First-principles data

boron-doped wurtzite GaN (8.33% of cation sites), uniform switching path through layered-hexagonal, (0001) film, ε_biax = -1%, one quasirandom Ga44B4N48 cell by LDA (remark: not checked against measurements) → polarisation switching barrier 536.5 meV per formula unit, relative energy of the reversed state (initial state = 0, dopants not redistributed) -0.1 meV per formula unit
antipolar orthorhombic (Pbca) HfO2 doped with 6.25 cat.% Ti, polar-phase (001) in-plane lattice, ε_∥ = -1%, this phase in its lowest-energy epitaxial orientation, single quasirandom Hf30Ti2O64 supercell by HSE06 on r2SCAN+rVV10 geometries (remark: not checked against measurements) → calculated E_gap (counting any defect levels) 4.74 eV
wurtzite indium nitride [P63mc, #186], fluorine on the nitrogen site (F_{N}), q = +2, without phonon-carrier scattering, orientational average by HSE06 (partly with r2SCAN force constants) + T-matrix and Boltzmann transport (remark: the same calculation in r2SCAN missed its lab check on dopants that give free carriers; the defect's scattering is probably a little low) → lattice thermal conductivity κ_L (300 K, 1e17 defects/cm³) 132 W/(m K), 300 K lattice thermal conductivity at a defect density of 1E18 cm-3 129 W/(m K), phonon thermal conductivity at 300 K and a defect density of 1 × 10¹⁹ cm⁻³ 107 W/(m K), lattice heat conductivity for 1 × 10²⁰ defects per cubic centimetre at 300 K 57.2 W/(m K), lattice thermal conductivity at 300 K for a defect concentration of 1 × 10²¹ cm⁻³ 23.8 W/(m K)
SnCl4 on the (101) face of low-cristobalite SiO2 bearing 4.9 single silanol groups per nm², 0.61 intact molecules per nm² by r2SCAN+rVV10 → adsorbate charge state from Bader charge analysis (net charge, electron gain negative) -0.02 e, vacuum-level change caused by the adsorbate 0.44 eV
tetragonal (P42/nmc) ZrO2 with Ti on 6.25% of the cation sites, clamped to the polar phase's (111) plane at -1% biaxial strain, in its own lowest orientation, one quasi-random Zr30Ti2O64 cell by r2SCAN (remark: the same calculation in r2SCAN+rVV10 missed its lab check; the tetragonal cell is distorted, and is tetragonal only on average) → mean strain-clamped static permittivity, electronic plus ionic 52.4, out-of-plane static permittivity at fixed strain, fourfold axis about 55° from the film normal 63.5, smallest principal component of the clamped static dielectric tensor 18.8, intermediate principal value of the clamped static dielectric tensor 53.2, largest principal static relative permittivity ε^S 85.1
sapphire (alumina), antimony on the aluminum site (Sb_{Al}), overall spin moment 1 μB when the defect charge is -3, 0 μB when it is -4, metastable arrangement when it is -3 by DD-r2SCAN (remark: one charge is never the lowest (negative U); an unsure charge correction; such values missed their lab check) → vertical luminescence energy for conduction-band electron capture, initial defect charge -3 0.37 eV, Franck-Condon photoionization energy for electron release from charge -4 3.39 eV, vertical emission energy for radiative hole capture at charge state -4 6.76 eV, vertical valence-band-to-defect transition energy, initial charge -3 9.78 eV
SF4 adsorbed on Si(100)-(2×1), with one Cl on each dimer atom, coverage 0.85 per nm², intact by r2SCAN+rVV10 (remark: not checked against measurements; at best metastable, as a reacted form is lower in r2SCAN+rVV10) → binding energy to the surface (negative if bound) -0.24 eV
boron nitride [F-43m, #216], nitrogen interstitial (N_{i}), charge +1, spin 1, about D2d symmetry, nucleus: B with 4 N at 1.49 to 1.57 Å, 1.49 Å from the atom with the most spin, mean of 4 alike by HSE06 (remark: in a test radical the isotropic part was over 25% off the all-electron value) → smallest-magnitude principal value of the ¹¹B hyperfine tensor 3.95 MHz, boron-11 HFC principal value (second largest in magnitude) 4.15 MHz, boron-11 HFC principal value (largest in magnitude) 17.2 MHz, core-polarization contribution to the ¹¹B isotropic hyperfine coupling constant -1.56 MHz
Al-for-Ni substitution at the Σ7 (321)[-111] STGB of CsCl-type NiAl, 1 antisite/0.92 nm² by r2SCAN (remark: not checked against measurements) → antisite-induced change in the ideal work of separation, per antisite atom, in the Rice-Wang model (negative if cohesion is weakened), without migration of the antisite atom to another surface site -0.41 eV, change in the work of separation per area (antisite atom left where the cleavage finds it) -0.07 J/m², free-surface segregation energy from a substitutional site in bulk NiAl (negative if bound) (antisite atom left where the cleavage finds it) -1.30 eV
amorphous In2O3, O atom (bonded to 3 In; 3.91 Å from the defect) at interstitial H (charge -1; as a hydroxyl; nearest metals In at 2.6 Å, In at 2.6 Å, In at 2.8 Å, In at 2.9 Å and In at 3.0 Å) by HSE06 on r2SCAN geometries (remark: such values missed their lab check; a learned potential made the glass; it may ionize in a larger cell; metals trap two of the electrons, and in HSE06 such forms are almost never as stable as charge +1; includes a lasting rearrangement of the glass) → C_Q(¹⁷O) 5.29 MHz
bare Cu(111), reaction [C4H9S]* + Ru(dmbd)(CO)3 → [C4H9S]Ru(dmbd)(CO)2* + CO (Ru(dmbd)(CO)3 = tricarbonyl(2,3-dimethylbutadiene)ruthenium) at a full inhibitor layer of butanethiol (bound by BuSH → C4H9S* + ½ H2; 6.1 per nm²), 1.48 nm² cell, gas at 10 Pa by transition-state theory on optB88-vdW//r2SCAN+rVV10 (remark: not checked against measurements; from a constrained structure, not a true saddle; the final products' energy is unknown; with estimated vibrations) → base-10 logarithm of the per-site net rate in s⁻¹ at 150 °C, assuming no competing reactions -86.9, base-10 logarithm of the per-site net rate in s⁻¹ at 250 °C, assuming no competing reactions -71.0, base-10 logarithm of the per-site net rate in s⁻¹ at 350 °C, assuming no competing reactions -60.1
CH3CH(CH3)CH3 adsorbed on Hf/N-terminated HfN(100) by RPBE//rev-vdW-DF2 (remark: the same calculation in rev-vdW-DF2 missed its lab check; the program warned about an electronic state) → ΔE_ads (negative for stable adsorption) 0.31 eV, E_f (vs. CH4(g), H2(g)) 2.68 eV
wurtzite zinc oxide [P63mc, #186], niobium on the zinc site (Nb_{Zn}), q = +3, n_def = 1 × 10²⁰ cm⁻³, no scattering by free carriers by PBEsol (partly with r2SCAN force constants) + T-matrix and Boltzmann transport (remark: the same calculation in r2SCAN missed its lab check on dopants that give free carriers; the defect's scattering is probably a little low; the change in the bonds probably reaches beyond the atoms calculated) → κ_L (⊥ c, 300 K) 23.9 W/(m K), κ_ph(300 K) along c 23.2 W/(m K)
amorphous 1:3:2 indium-gallium-zinc oxide, In atom (bonded to 6 O at 2.12 to 2.25 Å), non-defective cell, melt-quench realization 3 by LAK on r2SCAN geometries (remark: such values missed their lab check, which had only other elements; a learned potential made the glass) → ¹¹⁵In NQCC (C_Q) 111 MHz
AlB2-type magnesium diboride [P6/mmm, #191] by r2SCAN+SOC (remark: not checked against measurements) → S_F, summed over both spins 33.0 Å⁻², average carrier speed at the Fermi level 9.59 ×10⁵ m/s, Fermi-level DOS per atom 0.218 states/(eV atom)
Sc,Ta-codoped polar orthorhombic HfO2 (Pca2₁) with 3.12% Sc and 3.12% Ta on the cation sites, σ = 0, Hf30ScTaO64 SQS (one configuration), homogeneous P reversal through P4_2/nmc by r2SCAN+rVV10 → mean displacement of the anion sublattice relative to the cation sublattice 0.572 angstrom, effective anion charge averaged over the switching path -1.95 e